* SnPtS4 (P2/m), ε_biax = +0.5% in the (100) plane: PBE+D3(BJ) computed band gap Eg 0.6 eV
* rhombohedral BaTiO3 (R3m): PBEsol0 computed band gap Eg 4.7 eV; vs experiment: BaTiO3 (P4mm): band gap = 3.3 eV